DFT results

- Al1 Ga1 Sb2 (#31), (100) surface plane, 13.0 Å film: rev-vdW-DF2 (remark: doubtful: it includes the strain energy of another functional's geometry) surface formation energy 0.58 J/m^2
- CaHgSn (P63mc), (10-10) surface, 8.3 Å film: LDA (remark: doubtful: it includes the strain energy of another functional's geometry) surface formation energy 1.12 J/m^2
- Cu1 Y3 Zn2 (#123), (110) surface plane, 9.8 Å film: PET-OMAD-S (machine-learned potential) surface formation energy 0.99 J/m^2
- Al3 Y4 Zn1 (#123), (110) surface plane, 12.4 Å film: PET-OMAD-S (machine-learned potential) surface formation energy 1.13 J/m^2
- barium titanate (#12), (001) surface plane, 12.1 Å film: HSE06 surface formation energy 0.64 J/m^2
- trivanadium tetrasulfide (#12), (010) surface plane, 4.8 Å film: r²SCAN (remark: not the ground state) surface formation energy 0.83 J/m^2
- Cd1 Li1 P1 Se4 (#82), (100) surface plane, 12.4 Å film: r2SCAN+D3(BJ) surface formation energy 0.38 J/m^2
- Au2 Se4 Si1 Sr1 (#23), (010) surface plane, 11.6 Å film: PBEsol surface formation energy 0.35 J/m^2
- Al3 Ir1 Pd2 Y3 (#189), (10-10) surface plane, 12.1 Å film: HSE06 (remark: doubtful: it includes the strain energy of another functional's geometry) surface formation energy 1.33 J/m^2
- gallium antimonide (#166), (0001) surface plane, 14.2 Å film: HSE12s (remark: doubtful: it includes the strain energy of another functional's geometry) surface formation energy 0.81 J/m^2
- Mg1 O2 Zn1 (#141), (001) surface plane, 6.4 Å film: PET-OMat-S (machine-learned potential) surface formation energy 0.69 J/m^2
- Co3 Cu1 Ni3 (#176), (10-10) surface plane, 11.3 Å film: HSE06 (remark: doubtful: it includes the strain energy of another functional's geometry) surface formation energy 1.69 J/m^2